DFT results

When neutral antisite Ti on the Ru sublattice (site 2 of 3) in Ti3Ta2NbRu6 [I4mm] (24 atoms/cell) is calculated with r2SCAN+SOC, the density of states within about 0.4 eV of the Fermi level is 0.623 states/eV per atom.
When neutral antisite Y on the Sc sublattice in YScCu [I4mm] (27 atoms/cell) is calculated with PBEsol, the density of states within about 0.4 eV of the Fermi level is 1.198 states/eV per atom.
When a Fe substitutional on W (site 1 of 2) in NbW3Se8 [Imm2] (substitution level 1/6) is calculated with GFN1-xTB (tight binding) (remark: doubtful: it relaxed to a cell whose proportions differ from the given one's by over 8%), the density of states within about 0.4 eV of the Fermi level is 0.253 states/eV per atom.
We ran v2-sregTM on MgRu2Sn2 [P4/mbm] and found that its density of states within about 0.4 eV of the Fermi level is 0.416 states/eV per atom.
When Ta3In [P4/mmm] is calculated with SCAN+rVV10, the density of states within about 0.4 eV of the Fermi level is 0.561 states/eV per atom.
When As substituting for Pd in A15 V3Pd [Pm-3n] (12.5% As) is calculated with HSE12, the density of states within about 0.4 eV of the Fermi level is 0.558 states/eV per atom.
When a La substitutional on Hf in CuInHfO4 [Pmc2_1] (substitution level 1/4) is calculated with SG4, the density of states within about 0.4 eV of the Fermi level is 0.183 states/eV per atom.
We ran TM on neutral antisite Ti on the Ir sublattice in ordered Hf0.5Ti0.5Ir2Zn [P4/mmm] (32 atoms/cell) and found that its density of states within about 0.4 eV of the Fermi level is 0.349 states/eV per atom.
We ran r2SCAN on a Ge substitutional on In (next to 4 Au, 3 Sb and 3 Sn) in Au4In3SnSb4 [Cm] (substitution level 1/9) and found that its density of states within about 0.4 eV of the Fermi level is 0.354 states/eV per atom.
We ran PBEsol on neutral antisite Rh on the S sublattice (site 2 of 4) in kingstonite (Rh3S4) (42 atoms/cell) and found that its density of states within about 0.4 eV of the Fermi level is 0.334 states/eV per atom.
We ran PBEsol on the neutral Si vacancy (site 3 of 3) in Ti3Nb3Si4 [Amm2] (30 atoms/cell) and found that its density of states within about 0.4 eV of the Fermi level is 0.587 states/eV per atom.
When ordered Sr0.25Ca0.75Mg [P4/mmm] is calculated with optB88-vdW, the density of states within about 0.4 eV of the Fermi level is 0.836 states/eV per atom.